Simulation summary

slab model of the antipolar orthorhombic Pbca HfO₂ (100) surface (free-standing, 6 cation layers), Miller indices refer to a 10.0 × 5.2 × 5.0 Å cell, 1 O per 26 Å² cell on each surface replaced by 2 Cl each | r2SCAN+rVV10 (remark: not checked against measurements) | mean bond length in cation layer 1 (counted from the surface, mean of both faces) 2.202 Å | mean bond length in cation layer 2 (counted from the surface, mean of both faces) 2.133 Å | mean bond length in cation layer 3 (counted from the surface, mean of both faces) 2.132 Å